Re₂BeSi₃ (rhenium beryllium silicide) (Amm2)
functional: r2SCAN
density: 10.50 g/cm³
cohesive energy: 5.92 eV/atom
states at Fermi level: 0.018 per eV per atom